Compound	Symmetry	System	Theory	Remark	Result
Zn16Ti7GeO32	C2/m, #12	-	r2SCANh	-	computed Eg^SOC 2.90 eV; ρ 5.46 g/cm^3; energy relative to competing phases 32 meV per atom
Tl2PbBe2F8	R-3m, #166	-	r2SCAN+rVV10	-	me* 1.13 mₑ
Bi12In3TiO28	P1, #1	-	HSE06	-	computed band gap Eg 1.07 eV
SmHfF7	P21, #4	-	r2SCAN+rVV10	4f moments left out	net magnetic moment μ 0.00 μ_B/atom
Cu2GaAlS4	I-4	neutral Al vacancy, Al-rich	r2SCAN	-	defect formation enthalpy ΔHf 4.52 eV
Y3Tl	Pm-3m, #221	(100) surface	r2SCAN	on the YTl side of (100), N next to Y, H to Tl and Y	DFT-r2SCAN reaction barrier for NH3 dissociation from the adsorbed molecular precursor 0.89 eV; dissociative chemisorption energy of NH3 with fragments on neighbouring sites at the r²SCAN level -0.75 eV; NH3 dissociation TS energy (r2SCAN) -0.078 eV
MgZn2Te3	Cc	interstitial Zn	r2SCAN+rVV10, against HSE06's band edges	-	donor transition level below the conduction band minimum 1.37 eV; deepest defect level measured from the nearest band edge 1.22 eV
Ag8Cu8Zn8Sn7WSe32	I-4, #82	-	r2SCAN+rVV10	-	modulus of elasticity in shear 19 GPa; Young's modulus E 53 GPa